Simulation summary

## Na2Zn3Te4 (space group P-43m)
DFT (LDA) results
volume: 28 Å³/atom

## TiMoSiGe (space group #187), periodic 4/4 multilayer
DFT (r2SCAN) results
density of states within about 0.4 eV of the Fermi level: 0.540 states/eV per atom